| Formula | Space group | System | Method | Remark | Formation energy [eV] |
|---|---|---|---|---|---|
| TaSe₂H | R3m, No. 160 | neutral missing Ta atom, 28-atom cell, chemical potentials of the pure elements | HSE06+D3(BJ) | doubtful: it includes the strain energy of another functional's geometry | 9.02 |
| ordered Mg₀.₃₇₅Cd₀.₅Zn₀.₁₂₅O | Pmm2, No. 25 | neutral missing Cd atom (site 2 of 3), 32-atom cell, chemical potentials of the pure elements | PBEsol | - | 3.39 |
| ordered Zr₃In₀.₂₅Al₀.₇₅ | P4/mmm, No. 123 | neutral interstitial Al, 32-atom cell, chemical potentials of the pure elements | r2SCAN | - | 2.97 |
| Al₃PSb₂ | P3m1, No. 156 | neutral missing Al atom (site 3 of 6), 36-atom cell, chemical potentials of the pure elements | SevenNet-0 (machine-learned potential) | - | 1.49 |
| La₂Ru₃RhGe₄ | P4̄m2, No. 115 | neutral missing La atom, 30-atom cell, chemical potentials of the pure elements | r2SCAN | - | 4.73 |
| Hg₅ZnTe₆ | P3m1, No. 156 | neutral missing Te atom (site 6 of 6), 48-atom cell, chemical potentials of the pure elements | PBEsol | - | 1.51 |
| Ti2Nb2C3 | P-1 | neutral Nb-on-Ti antisite, 28-atom cell, from the pure elements | SevenNet-0 (machine-learned potential) | - | 0.66 |
| Ca₂MnPd₉ | P4/mmm, No. 123 | neutral missing Pd atom (site 2 of 4), 24-atom cell, chemical potentials of the pure elements | r2SCAN | - | 0.92 |